Relaxed structures from a DFT study of these cases:
- an O vacancy with added 2 H near the interface of amorphous Hf0.5Zr0.5O2 on amorphous SiO2
- an O vacancy near the interface of amorphous Hf0.5Zr0.5O2 on amorphous SiO2

They can include metastable forms and reference structures, such as a clean host or a free molecule. Learned potentials proposed many of the starting structures, and made any amorphous part.

A periodic cell (H2Hf20O149Si35Zr20, charge +4), relaxed in r2SCAN:
226
Lattice="11 0 0 0 11 0 0 0 24.4819" pbc="T T T"
Si 7.937 2.304 0.204
O 7.026 3.687 0.229
Zr 3.214 10.695 0.221
O 0.62 8.597 0.392
O 1.139 3.241 0.519
Hf 4.265 7.526 0.883
O 6.977 1.195 0.975
O 9.268 2.728 1.064
Zr 10.622 4.652 1.063
O 8.734 5.764 1.161
O 6.185 7.987 1.21
Hf 10.727 10.204 1.232
O 1.513 0.17 1.325
O 8.959 8.627 1.391
Zr 7.209 9.999 1.492
O 3.941 0.778 1.861
O 9.044 0.077 2.043
Zr 2.208 2.077 2.012
O 3.304 9.14 1.966
O 0.53 5.95 2.341
O 4.16 3.235 2.452
O 3.364 6.594 2.479
Hf 5.635 1.847 2.662
Hf 7.758 4.886 2.685
O 0.178 9.012 2.949
O 0.202 1.683 2.982
O 7.345 2.912 2.997
O 5.789 10.709 2.976
Hf 9.226 1.866 3.072
O 9.682 4.165 3.142
Hf 1.661 7.601 3.273
O 1.732 3.629 3.39
O 5.848 5.328 3.418
Zr 9.318 8.203 3.447
O 7.527 9.102 3.358
Zr 3.679 10.399 3.534
Zr 3.785 4.897 3.609
O 2.548 1.019 3.912
O 8.175 6.457 3.935
Zr 0.232 5.02 4.333
O 8.182 0.562 4.448
O 5.357 1.588 4.647
O 10.875 7.122 4.592
O 2.756 8.684 4.592
O 2.107 5.962 4.663
Hf 1.074 2.043 4.899
Zr 6.676 10.078 4.902
O 9.889 2.375 5.189
Zr 6.52 6.165 5.291
O 4.638 10.153 5.338
O 3.767 3.773 5.428
O 9.133 8.953 5.439
O 0.215 0.181 5.479
O 6.113 8.161 5.494
O 7.206 4.284 5.596
O 4.439 6.224 5.559
O 1.135 3.861 5.851
O 9.951 5.26 5.972
Zr 9.23 0.383 6.128
Hf 4.325 2.018 6.243
Hf 4.158 8.254 6.152
Zr 8.8 3.668 6.428
Zr 9.906 7.338 6.441
O 2.341 1.386 6.489
Hf 2.664 5.092 6.608
O 7.37 10.575 6.844
O 7.938 6.637 6.979
Zr 1.252 10.667 7.105
O 0.325 8.588 7.199
O 8.323 1.858 7.252
O 2.736 9.35 7.41
O 5.772 2.783 7.595
O 4.739 0.557 7.731
O 0.919 5.95 7.666
O 3.274 6.812 7.739
O 10.422 0.047 7.963
O 5.042 8.709 8.033
O 3.232 3.785 8.16
Zr 6.745 0.908 8.263
O 0.469 3.159 8.407
O 5.654 5.681 8.366
O 8.891 4.235 8.507
Hf 1.593 7.746 8.548
Hf 7.687 6.066 8.888
O 2.136 0.371 8.967
Hf 3.929 10.207 9.001
O 9.688 6.768 9.109
Hf 5.135 3.796 9.187
Zr 10.925 4.863 9.159
Zr 1.99 2.37 9.389
Hf 4.762 7.257 9.368
O 8.553 1.062 9.673
O 6.879 7.684 9.742
O 6.012 10.505 9.733
O 3.089 8.416 9.807
O 0.382 9.115 9.857
Zr 10.26 10.941 9.915
O 6.316 2.219 10.097
O 3.892 2.42 10.227
Hf 8.275 3.056 10.23
O 6.937 4.575 10.187
O 1.03 6.441 10.242
O 0.297 1.497 10.682
O 3.903 5.537 10.676
Zr 10.333 7.689 10.845
O 1.423 3.883 10.898
O 9.839 4.172 10.882
O 9.046 9.439 10.873
Zr 7.021 9.305 10.99
O 5.075 8.268 11.31
O 3.921 10.603 11.25
H 4.489 5.594 11.449
Hf 4.979 1.355 11.556
O 8.751 6.707 11.704
Hf 1.944 5.597 11.981
O 6.91 0.255 12.091
Hf 10.912 2.886 12.139
O 8.835 2.177 12.244
Si 4.122 9.259 12.181
O 0.51 7.051 12.591
O 3.575 1.897 12.795
O 2.828 8.646 12.917
Si 7.623 1.381 13.016
O 6.309 2.445 12.962
O 7.16 8.213 12.984
Si 8.279 7.008 13.196
O 0.885 1.787 13.382
O 0.821 4.431 13.372
O 3.334 5.944 13.359
O 5.122 9.72 13.425
H 6.045 3.13 13.6
Si 2.396 1.486 13.825
O 7.689 5.769 14.041
O 9.463 7.753 14.018
O 2.416 10.899 14.001
Si 0.044 7.468 14.132
Si 6.121 8.695 14.208
Si 2.284 9.359 14.311
O 7.94 0.892 14.492
O 0.779 8.828 14.528
O 5.348 7.33 14.566
O 9.615 4.166 14.65
Si 4.291 6.066 14.662
O 5.04 4.609 14.798
Si 0.175 4.645 14.905
O 0.344 6.242 15.124
O 2.71 2.27 15.177
O 7.141 9.454 15.201
Si 8.267 4.863 15.285
O 3.15 9.058 15.619
Si 7.895 10.825 15.733
O 7.17 3.786 15.81
O 3.532 6.279 16.075
O 0.688 3.885 16.199
Si 5.571 3.863 16.178
O 9.407 10.769 16.296
O 4.968 2.377 16.397
O 8.706 5.822 16.49
Si 3.411 1.932 16.59
O 3.164 0.39 16.932
O 7.028 0.31 16.991
O 0.393 1.353 17.014
Si 3.467 9.818 17.023
O 5.038 9.736 17.24
Si 0.959 2.835 17.43
O 5.079 4.713 17.461
Si 4.29 6.146 17.519
Si 10.095 0.539 17.574
O 2.563 2.8 17.662
O 5.49 7.208 17.678
Si 6.286 10.323 18.038
Si 8.886 5.729 18.108
O 2.676 9.066 18.188
O 9.177 1.668 18.316
O 10.256 6.465 18.503
O 7.152 9.018 18.478
O 8.783 4.197 18.565
O 3.229 6.466 18.686
O 10.393 10.438 18.712
O 0.21 3.273 18.791
Si 6.553 7.554 18.849
O 7.711 6.476 18.861
Si 9.649 2.983 19.158
Si 2.651 7.882 19.291
O 5.923 0.148 19.365
O 1.153 7.683 19.74
Si 10.654 7.179 19.9
Si 9.803 10.093 20.19
O 5.904 7.429 20.316
O 9.763 8.481 20.296
O 8.322 10.686 20.459
O 3.517 8.357 20.582
Si 6.87 0.359 20.66
O 9.437 2.818 20.76
O 6.996 1.944 20.907
O 10.502 6.077 21.091
O 10.787 10.802 21.269
Si 4.675 7.523 21.351
Si 8.135 2.739 21.723
O 4.018 6.112 21.79
O 6.121 10.706 21.933
O 7.622 4.209 22.151
Si 10.676 6.524 22.639
O 1.029 7.476 22.573
Si 0.334 0.282 22.695
O 0.906 1.815 22.661
O 5.287 8.309 22.651
O 2.517 4.038 22.837
O 5.103 4.062 22.987
Si 3.807 5.041 23
O 1.642 10.243 23.029
O 9.395 7.362 23.12
Si 6.033 9.669 23.135
O 8.349 1.957 23.155
Si 6.59 4.549 23.357
Si 1.878 2.748 23.574
Si 1.517 8.627 23.558
O 10.857 5.325 23.724
O 6.671 6.095 23.721
O 10.347 0.011 23.923
O 7.458 9.356 23.863
O 3.08 8.584 24.009
O 2.977 1.744 24.25
O 3.779 5.879 24.383
O 5.205 10.273 24.413
Hf 8.003 7.368 24.455

A periodic cell (H2Hf20O149Si35Zr20, charge +3, net moment 1 μB), relaxed in r2SCAN:
226
Lattice="11 0 0 0 11 0 0 0 24.4819" pbc="T T T"
O 6.978 3.736 0.025
Hf 7.955 7.388 0.036
Si 7.939 2.422 0.109
Zr 3.212 10.781 0.195
O 0.669 8.691 0.406
O 1.118 3.312 0.533
O 6.991 1.308 0.904
Hf 4.258 7.606 0.896
O 9.258 2.848 0.999
Zr 10.575 4.718 1.097
O 6.176 8.023 1.173
Hf 10.736 10.311 1.188
O 1.525 0.279 1.275
O 9.005 8.771 1.306
O 8.641 5.933 1.436
Zr 7.246 10.13 1.417
O 3.942 0.888 1.83
O 9.058 0.209 1.95
O 3.275 9.232 1.941
Zr 2.219 2.168 2.005
O 0.623 5.967 2.286
O 4.215 3.368 2.445
O 3.412 6.716 2.521
Hf 5.677 1.961 2.603
O 7.362 3.062 2.931
O 0.198 9.148 2.903
O 5.802 10.81 2.888
O 0.234 1.75 2.953
Hf 9.254 1.989 3.012
Hf 7.828 5.044 3.105
O 9.773 4.224 3.167
Hf 1.665 7.725 3.245
O 7.531 9.164 3.243
Zr 9.332 8.287 3.316
O 1.774 3.672 3.432
Zr 3.683 10.495 3.494
Zr 3.888 5.018 3.63
O 5.897 5.506 3.621
O 2.573 1.095 3.901
O 8.181 0.689 4.305
Zr 0.361 5.078 4.316
O 8.305 6.68 4.273
O 10.931 7.192 4.416
O 5.434 1.686 4.59
O 2.673 8.832 4.603
O 2.172 6.045 4.694
Zr 6.685 10.158 4.779
Hf 1.137 2.112 4.907
O 10.001 2.458 5.146
O 4.669 10.217 5.241
O 9.253 9.151 5.25
O 3.93 3.924 5.421
O 7.539 4.441 5.417
O 6.143 8.231 5.432
O 0.306 0.279 5.512
Zr 6.498 6.265 5.636
O 4.427 6.378 5.645
O 1.258 3.901 5.907
Zr 9.255 0.452 5.982
O 10.148 5.373 5.965
Zr 9.819 7.405 6.203
Hf 4.149 8.41 6.17
Hf 4.545 2.171 6.252
O 2.513 1.597 6.533
Zr 9.001 3.742 6.506
Hf 2.77 5.216 6.617
O 7.341 10.706 6.656
O 8.051 6.822 7.041
Zr 0.935 10.207 7.035
O 0.457 8.192 7.13
O 8.52 1.888 7.196
O 2.778 9.519 7.478
O 4.858 0.652 7.617
O 6.036 2.873 7.615
O 9.923 10.448 7.722
O 3.364 6.908 7.772
O 5.16 8.8 7.914
O 1.212 5.697 7.998
O 3.487 3.768 8.065
O 5.897 5.767 8.108
Zr 6.876 0.942 8.157
Zr 2.054 2.161 8.431
O 9.087 4.441 8.425
O 0.348 3.068 8.521
O 1.067 0.404 8.619
Hf 1.688 7.641 8.731
Hf 7.888 6.11 8.938
Hf 4.169 10.247 9.024
Hf 5.292 4.043 9.104
O 9.834 6.732 9.31
Zr 10.993 4.806 9.36
Hf 4.912 7.388 9.374
O 6.199 10.644 9.615
O 8.398 1.286 9.731
Zr 10.223 10.888 9.713
O 3.342 1.294 9.766
O 6.961 7.655 9.794
O 3.21 8.48 9.81
O 0.419 9.091 9.765
O 7.076 4.593 10.092
O 4.248 5.501 10.446
O 1.115 6.571 10.438
O 5.662 2.548 10.527
Hf 8.053 2.949 10.777
O 9.052 9.43 10.774
O 1.491 4.079 10.899
O 0.027 1.126 11.015
Zr 10.368 7.788 10.951
Zr 6.969 9.361 10.998
O 9.855 3.768 11.07
H 4.684 5.58 11.31
O 4.146 10.473 11.4
Hf 4.247 1.464 11.501
O 5.125 8.087 11.487
O 8.866 6.647 11.791
Hf 0.367 2.751 12.01
Hf 1.894 5.672 12.15
O 7.008 10.973 12.238
Si 4.223 9.123 12.329
O 2.578 2.052 12.479
O 7.845 2.435 12.65
O 0.494 7.084 12.751
O 2.808 8.633 12.948
O 7.221 8.155 13.053
Si 7.049 1.183 13.269
O 3.465 5.937 13.322
Si 8.319 6.95 13.257
O 5.41 1.659 13.357
O 0.885 4.445 13.457
O 5.126 9.571 13.629
O 0.424 1.875 13.818
Si 1.961 1.464 13.924
O 2.191 10.887 13.938
O 7.713 5.691 14.058
H 5.079 1.959 14.222
O 9.446 7.69 14.172
Si 0.021 7.432 14.299
Si 6.206 8.572 14.301
Si 2.239 9.343 14.323
Si 4.355 6.003 14.678
O 5.466 7.198 14.677
O 0.776 8.786 14.691
O 7.509 0.831 14.751
O 9.636 4.162 14.843
O 5.03 4.53 14.832
Si 0.197 4.59 14.971
O 2.858 2.144 15.057
O 0.369 6.189 15.25
Si 8.274 4.878 15.363
O 7.168 9.293 15.375
O 3.211 9.086 15.562
Si 7.804 10.722 15.885
O 7.193 3.828 15.963
O 3.543 6.248 16.064
O 0.816 3.819 16.217
Si 5.589 3.818 16.194
O 5.048 2.281 16.3
O 9.376 10.809 16.264
Si 3.492 1.845 16.524
O 8.641 5.948 16.518
O 3.252 0.321 16.903
O 0.462 1.282 17
Si 3.453 9.739 17.022
O 7.042 0.081 17.248
Si 1.051 2.756 17.425
O 4.97 9.544 17.447
Si 10.111 0.53 17.534
O 4.95 4.564 17.482
Si 4.258 6.047 17.522
O 2.662 2.704 17.602
O 5.536 7.003 17.746
Si 8.943 5.776 18.103
O 2.498 9 18.07
Si 6.221 10.13 18.249
O 9.246 1.687 18.29
O 9.01 4.214 18.428
O 10.27 6.589 18.509
O 3.169 6.433 18.645
O 10.365 10.415 18.673
O 0.357 3.177 18.817
O 7.056 8.839 18.75
O 7.758 6.332 19.003
Si 6.527 7.326 18.983
Si 9.766 2.988 19.117
Si 2.622 7.867 19.225
O 5.843 0.04 19.518
O 1.189 7.662 19.849
Si 10.659 7.231 19.943
Si 9.811 10.147 20.178
O 5.83 7.077 20.408
O 3.619 8.435 20.381
O 9.803 8.546 20.358
O 8.325 10.721 20.454
Si 6.886 0.417 20.693
O 9.496 2.887 20.71
O 7.051 2.012 20.788
O 10.445 6.131 21.125
O 10.815 10.914 21.202
Si 4.611 7.569 21.328
Si 8.167 2.818 21.634
O 3.754 6.326 21.89
O 7.609 4.285 21.996
O 6.208 10.924 22.069
O 5.277 8.475 22.507
Si 0.349 0.351 22.648
O 0.983 7.52 22.611
O 0.912 1.888 22.651
Si 10.609 6.598 22.672
O 5.064 4.241 22.793
O 2.466 4.145 22.874
Si 3.747 5.157 23.019
O 1.651 10.3 22.988
O 8.398 2.05 23.071
Si 6.035 9.756 23.131
Si 6.574 4.639 23.195
O 9.354 7.452 23.169
Si 1.525 8.686 23.548
Si 1.856 2.83 23.585
O 6.705 6.175 23.595
O 10.738 5.384 23.753
O 10.349 0.06 23.855
O 7.442 9.385 23.856
O 3.098 8.64 23.971
O 2.986 1.839 24.224
O 3.827 5.91 24.448
O 5.203 10.316 24.428

A periodic cell (H2Hf20O149Si35Zr20, charge +2), relaxed in r2SCAN:
226
Lattice="11 0 0 0 11 0 0 0 24.4819" pbc="T T T"
O 6.989 3.734 0.024
Si 7.944 2.417 0.117
Hf 7.956 7.384 0.055
Zr 3.21 10.781 0.2
O 0.666 8.695 0.398
O 1.123 3.307 0.529
O 6.987 1.306 0.899
Hf 4.257 7.611 0.892
O 9.266 2.839 1
Zr 10.571 4.712 1.107
O 6.177 8.018 1.171
Hf 10.733 10.313 1.187
O 1.517 0.285 1.262
O 9.005 8.769 1.312
O 8.64 5.922 1.434
Zr 7.249 10.137 1.427
O 3.936 0.891 1.831
O 9.056 0.213 1.942
O 3.288 9.245 1.922
Zr 2.213 2.167 2.021
O 0.623 5.963 2.278
O 4.21 3.372 2.451
O 3.411 6.723 2.508
Hf 5.673 1.966 2.607
O 7.365 3.06 2.924
O 0.203 9.153 2.894
O 5.804 10.812 2.883
O 0.236 1.726 2.962
Hf 9.261 1.989 3.027
Hf 7.828 5.045 3.124
O 9.779 4.218 3.163
Hf 1.665 7.723 3.243
O 7.535 9.176 3.248
Zr 9.335 8.296 3.332
O 1.751 3.663 3.43
Zr 3.687 10.493 3.501
Zr 3.903 5.032 3.643
O 5.903 5.511 3.615
O 2.581 1.099 3.914
O 8.198 0.69 4.307
Zr 0.367 5.077 4.319
O 8.321 6.688 4.265
O 10.943 7.199 4.415
O 5.439 1.679 4.582
O 2.682 8.834 4.575
O 2.178 6.047 4.686
Zr 6.683 10.162 4.793
Hf 1.145 2.111 4.936
O 10.01 2.469 5.148
O 4.671 10.207 5.237
O 9.261 9.157 5.255
O 3.897 3.905 5.393
O 7.562 4.456 5.39
O 6.145 8.219 5.405
O 0.316 0.281 5.532
O 4.44 6.347 5.639
Zr 6.512 6.272 5.67
O 1.243 3.911 5.905
Zr 9.266 0.448 5.997
O 10.153 5.385 5.965
Hf 4.543 2.168 6.249
Zr 9.846 7.418 6.214
Hf 4.141 8.387 6.175
Zr 9.008 3.753 6.506
O 2.502 1.592 6.566
Hf 2.773 5.196 6.632
O 7.35 10.719 6.657
O 8.076 6.849 7.039
O 0.467 8.213 7.137
Zr 0.964 10.236 7.077
O 8.542 1.902 7.192
O 6.06 2.902 7.541
O 2.795 9.508 7.46
O 4.868 0.662 7.579
O 3.346 6.911 7.735
O 9.941 10.465 7.734
O 5.186 8.769 7.871
O 3.528 3.752 8.049
O 1.218 5.691 7.998
Zr 6.866 0.993 8.144
O 5.953 5.757 8.057
O 9.132 4.425 8.438
Zr 2.164 2.088 8.522
O 0.486 3.058 8.616
O 1.107 0.383 8.681
Hf 1.676 7.627 8.745
Hf 7.907 6.134 8.944
Hf 4.224 10.19 9.039
Hf 5.342 4.049 9.084
O 9.845 6.746 9.291
Zr 0.033 4.797 9.389
Hf 4.929 7.389 9.388
O 6.191 10.758 9.604
O 8.451 1.297 9.709
Zr 10.173 10.867 9.747
O 3.5 1.244 9.815
O 6.983 7.651 9.836
O 3.199 8.441 9.792
O 0.398 9.078 9.777
O 7.123 4.619 10.089
O 5.821 2.523 10.409
O 4.307 5.458 10.397
O 1.092 6.556 10.455
Hf 8.133 2.968 10.732
O 8.989 9.454 10.799
Zr 10.291 7.823 10.943
O 0.025 1.089 11.04
O 1.582 4.091 10.952
Zr 6.684 9.346 10.969
O 9.947 3.763 11.069
H 4.699 5.567 11.278
O 4.179 10.29 11.357
Hf 4.563 1.306 11.508
O 5.023 7.859 11.569
O 8.847 6.6 11.801
Hf 0.471 2.709 11.988
O 6.452 0.307 12.165
Hf 1.861 5.693 12.183
Si 4.152 8.974 12.33
O 2.782 1.907 12.436
O 7.992 2.435 12.621
O 0.433 7.101 12.757
O 2.731 8.547 12.982
O 7.173 8.125 13.055
Si 8.283 6.928 13.249
Si 6.955 1.387 13.252
O 5.459 2.169 13.349
O 3.456 5.856 13.361
O 0.844 4.448 13.457
O 5.057 9.469 13.625
O 0.588 1.857 13.781
H 5.26 3.01 13.813
Si 2.127 1.429 13.876
O 2.273 10.842 14.001
O 7.692 5.662 14.07
O 9.388 7.68 14.189
Si 10.968 7.44 14.301
Si 6.161 8.507 14.305
Si 2.211 9.3 14.358
O 7.436 0.788 14.646
Si 4.341 5.931 14.709
O 5.46 7.117 14.716
O 0.723 8.793 14.712
O 9.618 4.142 14.886
O 5.01 4.437 14.891
Si 0.176 4.59 14.968
O 2.938 2.148 15.056
O 0.331 6.193 15.249
Si 8.257 4.867 15.382
O 7.101 9.275 15.37
O 3.164 8.992 15.611
Si 7.723 10.727 15.827
O 7.187 3.804 15.994
O 3.539 6.18 16.098
O 0.823 3.821 16.204
O 9.289 10.828 16.235
Si 5.593 3.768 16.293
Si 3.496 1.818 16.536
O 5.059 2.254 16.485
O 8.611 5.944 16.536
O 3.209 0.288 16.873
O 0.395 1.28 16.965
Si 3.406 9.714 17.038
O 6.947 0.116 17.176
Si 1.02 2.736 17.396
Si 10.043 0.537 17.502
Si 4.278 6.054 17.549
O 4.916 9.529 17.497
O 2.621 2.655 17.605
O 4.983 4.579 17.552
O 5.557 7.019 17.722
Si 8.927 5.78 18.118
O 2.451 9.013 18.117
Si 6.191 10.159 18.221
O 9.185 1.694 18.27
O 8.957 4.222 18.465
O 10.273 6.567 18.515
O 10.313 10.426 18.643
O 3.203 6.464 18.675
O 7.069 8.883 18.697
O 0.314 3.166 18.784
O 7.766 6.384 19.02
Si 6.535 7.377 18.96
Si 9.73 2.98 19.107
Si 2.613 7.878 19.261
O 5.846 0.061 19.503
O 1.185 7.623 19.873
Si 10.648 7.218 19.95
Si 9.802 10.151 20.163
O 9.804 8.549 20.338
O 5.822 7.152 20.38
O 3.586 8.458 20.431
O 8.318 10.718 20.464
Si 6.878 0.412 20.694
O 9.487 2.86 20.704
O 7.039 2.006 20.803
O 10.417 6.13 21.136
O 10.817 10.915 21.18
Si 4.608 7.582 21.338
Si 8.166 2.807 21.642
O 3.778 6.307 21.869
O 7.616 4.279 21.994
O 6.189 10.899 22.054
O 5.281 8.457 22.534
Si 0.348 0.345 22.636
O 0.912 1.883 22.646
O 0.979 7.51 22.612
Si 10.598 6.596 22.684
O 5.075 4.233 22.796
O 2.474 4.138 22.869
Si 3.755 5.15 23.013
O 1.647 10.293 22.969
O 8.4 2.043 23.075
Si 6.037 9.749 23.141
Si 6.584 4.637 23.198
O 9.352 7.462 23.178
Si 1.522 8.685 23.541
Si 1.861 2.822 23.584
O 6.717 6.173 23.588
O 10.347 0.049 23.839
O 10.728 5.377 23.753
O 7.446 9.389 23.86
O 3.093 8.637 23.96
O 2.994 1.831 24.208
O 3.83 5.916 24.433
O 5.202 10.318 24.428

A periodic cell (H2Hf20O149Si35Zr20, charge +2), relaxed in r2SCAN:
226
Lattice="11 0 0 0 11 0 0 0 24.4819" pbc="T T T"
O 7.063 3.714 0.067
Hf 8.005 7.366 0.094
Si 7.999 2.384 0.174
Zr 3.27 10.746 0.261
O 0.754 8.662 0.462
O 1.176 3.296 0.559
O 7.037 1.273 0.944
Hf 4.297 7.57 0.931
O 9.31 2.807 1.076
Zr 10.604 4.675 1.146
O 6.213 7.99 1.196
Hf 10.775 10.268 1.244
O 1.552 0.249 1.318
O 9.042 8.738 1.36
O 8.67 5.897 1.493
Zr 7.277 10.108 1.467
O 3.97 0.857 1.9
O 3.366 9.232 1.947
O 9.089 0.163 1.999
Zr 2.235 2.132 2.068
O 0.615 5.936 2.33
O 4.219 3.329 2.482
O 3.404 6.686 2.521
Hf 5.684 1.928 2.721
O 5.842 10.792 2.949
O 0.241 1.676 3.02
O 7.386 3.01 2.988
O 0.211 9.096 2.961
Hf 9.269 1.932 3.089
O 9.792 4.173 3.229
Hf 7.847 4.993 3.164
Hf 1.664 7.656 3.3
O 7.535 9.102 3.279
O 1.751 3.634 3.441
Zr 9.34 8.239 3.382
Zr 3.89 4.984 3.648
O 5.912 5.461 3.634
Zr 3.703 10.46 3.551
O 2.566 1.047 3.966
O 8.314 6.627 4.334
O 8.19 0.616 4.36
Zr 0.347 5.029 4.384
O 10.913 7.135 4.491
O 2.712 8.78 4.608
O 5.372 1.695 4.679
O 2.166 6.018 4.687
Zr 6.707 10.084 4.847
Hf 1.128 2.042 4.981
O 9.985 2.385 5.209
O 9.227 9.091 5.313
O 4.703 10.165 5.267
O 3.918 3.905 5.403
O 7.571 4.388 5.447
O 6.159 8.17 5.513
O 0.298 0.21 5.621
O 4.434 6.337 5.644
Zr 6.489 6.196 5.672
O 1.271 3.887 5.882
Zr 9.227 0.384 6.065
O 10.148 5.315 6.109
Hf 4.155 8.38 6.216
Zr 9.795 7.341 6.291
Hf 4.477 2.196 6.383
O 2.451 1.62 6.639
Zr 8.995 3.649 6.593
Hf 2.774 5.191 6.623
O 7.311 10.645 6.731
O 8.008 6.736 7.103
O 8.408 1.823 7.215
O 0.485 8.078 7.179
Zr 0.903 10.128 7.152
O 2.817 9.655 7.43
O 4.858 0.549 7.613
O 5.938 2.843 7.71
O 3.258 6.973 7.658
O 9.876 10.34 7.772
O 3.437 3.711 7.991
O 5.106 8.756 8.008
O 0.023 3.026 8.133
O 1.243 5.543 8.051
Zr 6.795 0.915 8.241
O 5.785 5.772 8.191
Zr 1.846 2.268 8.503
O 8.777 4.237 8.576
O 0.993 0.42 8.698
Hf 1.651 7.453 8.829
Hf 7.762 6.043 9.003
Hf 4.027 10.308 9.027
Hf 5.1 4.007 9.313
Zr 10.815 4.671 9.267
O 9.772 6.544 9.292
Hf 4.869 7.328 9.405
O 3.336 1.293 9.612
O 8.394 1.146 9.726
O 0.423 8.951 9.708
O 6.07 10.468 9.68
O 3.172 8.475 9.777
Zr 10.171 10.8 9.753
O 6.904 7.612 9.876
O 3.903 5.661 10.197
O 5.87 2.281 10.32
O 6.868 4.634 10.264
O 1.385 3.582 10.399
O 1.116 6.254 10.519
Hf 7.985 2.947 10.614
O 9.08 9.32 10.765
O 9.814 3.76 10.996
Zr 10.413 7.668 10.983
Zr 7.064 9.365 11.045
O 10.909 0.999 11.113
Hf 4.151 1.762 11.357
O 5.109 8.351 11.402
O 3.889 10.645 11.409
Hf 2.548 4.922 11.471
O 8.908 6.661 11.949
Hf 0.22 2.682 11.988
Si 4.203 9.35 12.309
O 7.214 10.935 12.27
O 2.416 2.044 12.45
O 7.875 2.462 12.517
O 0.405 7.757 12.677
O 1.056 4.392 13.093
H 3.133 7.052 13.08
O 7.232 8.23 13.09
O 2.956 8.628 13.113
Si 7.086 1.231 13.179
O 5.435 1.697 13.167
O 3.455 6.106 13.221
Si 8.354 7.052 13.389
O 5.184 9.777 13.566
O 1.873 10.816 13.762
Si 1.832 1.408 13.87
O 0.319 1.928 13.851
H 5.019 1.756 14.043
O 7.675 5.848 14.223
Si 0.04 7.58 14.232
O 9.66 4.195 14.346
Si 6.194 8.738 14.28
O 9.438 7.77 14.365
Si 2.222 9.401 14.4
Si 0.256 4.587 14.547
Si 4.372 6.122 14.627
O 5.386 7.384 14.635
O 7.46 0.97 14.716
O 5.021 4.644 14.708
O 0.454 6.158 14.841
O 2.852 1.898 15.006
O 0.916 8.693 14.998
Si 8.402 4.783 15.219
O 7.127 9.444 15.388
O 3.282 9.516 15.588
O 7.213 3.815 15.798
O 0.721 3.852 15.9
Si 7.777 10.882 15.87
O 3.488 6.331 15.964
Si 5.61 3.907 16.064
O 4.972 2.419 16.254
O 9.35 10.945 16.259
Si 3.428 1.95 16.524
O 9.103 5.489 16.482
O 0.426 1.42 16.968
Si 3.441 9.959 17.131
O 7.051 0.271 17.247
O 3.185 0.544 17.249
Si 0.948 2.957 17.225
O 5.064 4.762 17.336
O 2.566 2.993 17.401
Si 4.195 6.147 17.433
Si 10.098 0.653 17.532
O 4.972 9.805 17.487
O 5.294 7.287 17.717
Si 8.964 5.72 18.072
O 2.541 9.021 18.069
O 9.236 1.812 18.292
Si 6.244 10.331 18.271
O 7.632 6.512 18.368
O 0.232 3.466 18.588
O 3.063 6.39 18.555
O 10.233 6.565 18.58
O 7.029 8.991 18.724
O 10.39 10.543 18.673
O 8.777 4.321 18.837
Si 6.471 7.476 18.813
Si 9.745 3.089 19.163
Si 2.635 7.848 19.191
O 5.913 0.206 19.572
O 1.205 7.689 19.846
Si 10.675 7.248 19.972
Si 9.872 10.198 20.18
O 5.965 7.074 20.297
O 3.697 8.338 20.322
O 9.832 8.591 20.32
O 8.393 10.773 20.474
Si 6.973 0.487 20.757
O 9.666 2.83 20.771
O 7.176 2.072 20.878
O 10.469 6.169 21.171
O 10.893 10.896 21.234
Si 4.742 7.521 21.263
Si 8.337 2.824 21.715
O 3.924 6.262 21.857
O 7.795 4.298 22.079
O 6.304 10.946 22.115
O 5.377 8.482 22.417
Si 0.417 0.319 22.694
O 0.986 1.855 22.7
Si 10.654 6.592 22.73
O 1.046 7.49 22.656
O 5.194 4.195 22.795
O 2.583 4.097 22.896
Si 3.871 5.112 23.014
O 1.717 10.265 23.028
O 8.52 2.035 23.143
Si 6.101 9.739 23.134
Si 6.69 4.616 23.232
O 9.418 7.466 23.233
Si 1.938 2.802 23.63
O 6.777 6.159 23.613
Si 1.596 8.655 23.593
O 10.768 5.362 23.794
O 10.413 0.007 23.893
O 7.487 9.356 23.893
O 3.173 8.595 23.985
O 3.049 1.804 24.28
O 3.926 5.881 24.433
O 5.245 10.287 24.419
